Computed values

[HSE06 on r2SCAN geometries] low-density amorphous InGaZnO4 (5.53 g/cm³), O atom (bonded to 1 Ga and 2 Zn; 3.61 Å from the defect) at an O vacancy (charge 0; the missing O was bonded to 1 In and 2 Ga; nearest metals Ga at 1.5 Å, In at 1.7 Å, Ga at 2.5 Å, Zn at 3.3 Å and In at 3.4 Å) (remark: such values missed their lab check; a learned potential made the glass): electric quadrupole coupling constant C_Q of the O-17 nucleus = 4.66 MHz